Simulation summary

compound, case, method, remark, shortest F-Mo distance [Å], Bader charge of the F solute [e], "expansion normal to the boundary, relative to the clean one [Å]"
intergranular F in bcc Mo (Σ19 (116)[1-10] symmetric tilt boundary), "interstitial, 3.27 solute atoms/nm²", r2SCAN, the solute changed the boundary's structure, 2.15, -0.81, 0.28